First-principles data

DFT (PBE) gives orthorhombic CoSi (space group No. 59) a DOS at the Fermi level of 0.698 states/eV per atom, an average electron speed at the Fermi level of 2.705 10⁵ m/s, a degree of spin polarisation around E<sub>F</sub> of 20.32 % and a maximum spin magnetic moment on a single atom of 0.367 μ_B.

DFT (PBEsol) gives WVGeSi3 (space group P4mm) a DOS at the Fermi level of 0.326 states/eV per atom.

PBE+D3(BJ)+SOC gives orthorhombic Au<sub>7</sub>Ag (space group No. 47) (ε = +1.5% along [001], all other strain components zero) a DOS at the Fermi level of 0.326 states/eV per atom.

DFT (PBEsol) predicts that CsIn4Se3 (space group P4/mmm) has a DOS at the Fermi level of 0.390 states/eV per atom.

rVV10 predicts that 1T-ZrTe<sub>2</sub> (space group No. 164) has a DOS at the Fermi level of 0.315 states/eV per atom and an average electron speed at the Fermi level of 3.977 10⁵ m/s.

DFT (PBE) gives monoclinic HfTiGe<sub>2</sub> (space group No. 11) a DOS at the Fermi level of 0.205 states/eV per atom.

r2SCAN meta-GGA gives ScNbC2 (space group R-3m) a DOS at the Fermi level of 0.134 states/eV per atom.

PW91 gives trigonal PbSiGe<sub>2</sub> (space group No. 156) (pressure: 4.5 GPa) a DOS at the Fermi level of 0.213 states/eV per atom and an average electron speed at the Fermi level of 4.533 10⁵ m/s.

PBE+SOC gives cubic NbC a DOS at the Fermi level of 0.348 states/eV per atom and an average electron speed at the Fermi level of 8.270 10⁵ m/s.

DFT (PBE) gives tetragonal RbYCr<sub>2</sub>O<sub>6</sub> (space group No. 123) (ε = -3.6% along [100], all other strain components zero) a DOS at the Fermi level of 0.420 states/eV per atom, a degree of spin polarisation around E<sub>F</sub> of 100 %, a maximum spin magnetic moment on a single atom of 1.579 μ_B, an energy relative to the unstrained structure of 13.37 meV atom⁻¹ and a longitudinal stress in uniaxial tension (+) or compression (−) of -10.97 GPa.

DFT (PBE) predicts that TaCr2MoCN3 (space group P3m1) has a DOS at the Fermi level of 0.384 states/eV per atom.

DFT (PBEsol) predicts that tetragonal WMoGeSi<sub>3</sub> (space group No. 99) has a DOS at the Fermi level of 0.104 states/eV per atom.

r2SCAN meta-GGA predicts that Cu3Au-type Pt<sub>3</sub>In (-1.6% biaxial strain parallel to (111)) has a DOS at the Fermi level of 0.722 states/eV per atom and an average electron speed at the Fermi level of 4.190 10⁵ m/s.

DFT (PBEsol) gives hexagonal MoP (space group No. 194) (ε<sub>biax</sub> = +3% in the (0001) plane, all other strains zero) a DOS at the Fermi level of 0.449 states/eV per atom, an average electron speed at the Fermi level of 5.701 10⁵ m/s, an energy relative to the unstrained structure of 36.26 meV atom⁻¹ and a mean biaxial stress (tension positive) of 12.70 GPa.

optB88-vdW predicts that TiTa3C4 (space group Pmmm) (on the lattice of ZrTa3C4) (remark: doubtful: the k-mesh, or the interpolation on it, may be too coarse) has a DOS at the Fermi level of 0.377 states/eV per atom.

WC gives tetragonal La<sub>2</sub>MnCoPb<sub>2</sub> (space group No. 115) a DOS at the Fermi level of 0.918 states/eV per atom, a degree of spin polarisation around E<sub>F</sub> of -9.36 % and a maximum spin magnetic moment on a single atom of 3.527 μ_B.